Calculated properties

According to r²SCAN, palladium (Pd) has a longitudinal speed of sound in a polycrystal of 4.537 km/s, a transverse speed of sound in a polycrystal of 1.891 km/s and an elastic Debye temperature of 258.3 K. When Pd (Fm-3m) is measured, the longitudinal speed of sound is 4540 m/s (fcc, 293 K), the transverse speed of sound is 1900 m/s (fcc) and the Debye temperature is 274 K (low-temperature value).

According to PET-OMat-S (machine-learned potential), NiCo₂Te₄ [Fd3̄m, no. 227] has a longitudinal speed of sound in a polycrystal of 4.074 km/s, a transverse speed of sound in a polycrystal of 2.012 km/s and an elastic Debye temperature of 242.9 K.